First-principles data

amorphous SiO2 with 4.1 OH per nm², C atom (in a molecule with no bond to the surface; bonded to 2 C and 2 Co) of intact adsorbed dicobalt hexacarbonyl tert-butylacetylene, coverage 0.69 per nm² by r²SCAN ΔSCF on r²SCAN+rVV10 geometries (remark: not checked against measurements; one small patch, and a learned potential made the glass; the surface is metastable, as it has a lower form) → core-level C 1s binding-energy shift (relative to C bonded to 2 C and 2 Co in gaseous CCTBA) -0.61 eV, initial-state part of the C 1s shift (relative to C bonded to 2 C and 2 Co in gaseous CCTBA) 0.02 eV, final-state (screening) part of the C 1s shift (relative to C bonded to 2 C and 2 Co in gaseous CCTBA) -0.63 eV
uncovered (0001) face of ruthenium, C atom (in C6H18N3Ti; bonded to 3 H and N; C-N 1.46 Å; one of 5 alike) of the adsorbed product of the step Ti(NMe2)4 → Ti(NMe2)3* + NMe2*, coverage 0.99 per nm² by r²SCAN ΔSCF on r²SCAN+rVV10 geometries (remark: not checked against measurements; the product may have lower forms) → core-level C 1s binding-energy shift (relative to C bonded to 3 H and N in gaseous Ti(NMe2)4, after adding the adsorbate-free surface's work function) -0.40 eV, initial-state part of the C 1s shift (relative to C bonded to 3 H and N in gaseous Ti(NMe2)4, after adding the adsorbate-free surface's work function) 1.94 eV, final-state (screening) part of the C 1s shift (relative to C bonded to 3 H and N in gaseous Ti(NMe2)4, after adding the adsorbate-free surface's work function) -2.34 eV